Computed values

crystal  space group  case  functional  remark  result  measured
monoclinic Na₂TaNbO₆  Pm, No. 6  -  PBE0@PBE  -  calculated smallest direct gap 4.853 eV  -
GaInPSb  R3m  +1.6% uniaxial strain along [0001], other dimensions held  PET-MAD-S 1.6 (machine-learned potential)  -  lowest optical phonon at the zone centre (negative if imaginary) 53.58 cm⁻¹  -
tetragonal GeSiO₄  I4₁md, No. 109  at the lattice parameters of SnSiO₄  DFT-LDA  -  mean electron effective mass 0.18 electron masses  -
BiScSTe2  -  sheet, +3% biaxial strain in its plane  DFT (PBEsol)  -  hole mass (harmonic mean over directions) 0.358 m_e; energy relative to the unstrained cell 11.10 meV/atom; mean in-plane stress, positive in tension 2.245 N/m  -
orthorhombic YCr₅Fe₇  Imm2, No. 44  ε_biax = +2% in the (001) plane, all other strains zero  DFT (PBEsol)  -  mean distance to the nearest neighbour 2.351 Å; shortest distance from Cr to its first shell of neighbours 2.159 Å; longest distance from Cr to its first shell of neighbours 2.653 Å  -
tetragonal YVCu₂Si₄  P4mm, No. 99  -  DFT-LDA  doubtful: it includes the strain energy of another functional's geometry  formation energy -0.4 eV per atom  -
hexagonal ScV₂N₂Br  P6̄m2, No. 187  +4.5% strain along the [11̄00] axis, no transverse cell relaxation  PW91  -  density of states within about 0.2 eV of the Fermi level 0.869 states/eV per atom; energy relative to the unstrained cell 20.04 meV/atom; uniaxial stress, positive in tension 10.14 GPa  -
trigonal MoFeP₂  P3̄m1, No. 164  -  DFT-LDA  -  volume 13 Å³ per atom  -
BN  P-6m2  -  rev-vdW-DF2  -  lowest optical phonon at the zone centre (negative if imaginary) 48.73 cm⁻¹  -
monoclinic GaAl₇N₈  Cm, No. 8  -  PBEsol+D3  -  mean electron effective mass 0.29 electron masses  -
monoclinic MgCdTe₂  Cm, No. 8  -  DFT (PBE)  -  calculated band gap 1.4 eV  -
cubic MoCo₂  Fd3̄m, No. 227  -  LAK  -  net magnetic moment 1.5 μB per atom  -
trigonal HfTi₂W₃N₆  P3m1, No. 156  -  PET-OMat-S (machine-learned potential)  without LO-TO splitting  highest zone-center phonon frequency 570 cm⁻¹  -
tetragonal CaMn₂Pb₂  I4/mmm, No. 139  FM spin arrangement  DFT-LDA  doubtful: it includes the strain energy of another functional's geometry  formation energy 0.4 eV per atom  -
spinel MgGa2O4  Fd-3m  -  DFT (PBE)  -  shear modulus (Hill average) 75.61 GPa; Young's modulus (Hill average) 196.4 GPa; energy relative to the Imma structure 5.61 meV/atom; Poisson's ratio (Hill average) 0.299; longitudinal speed of sound in a polycrystal 7.246 km/s  -
cubic TiO₂  Fm3̄m, No. 225  -  SevenNet-0 (machine-learned potential)  -  bulk modulus 264 GPa  TiO2 (tetragonal): bulk modulus 210 GPa (single crystal, adiabatic, ultrasonic)